Computed values

formula & space group & system & theory & result \\
\hline
hexagonal ordered Si$_{0.5}$Ge$_{0.5}$ & P6$_{3}$mc, no. 186 & biaxial ε$_{∥}$ = +1%, (10-10) plane & Tersoff (force field) & strain energy E$_{s}$ 2.442 meV atom⁻¹; direction-averaged in-plane stress σ$_{ip}$ (positive for tension) 1.814 GPa \\
triclinic ordered Ge$_{0.5}$SiSn$_{0.5}$PbC$_{2}$ & P1, no. 1 & uniaxially strained by +1% along [001], zero transverse strain & PBEsol & strain energy E$_{s}$ 1.195 meV atom⁻¹; longitudinal stress in uniaxial tension (+) or compression (−) 2.369 GPa \\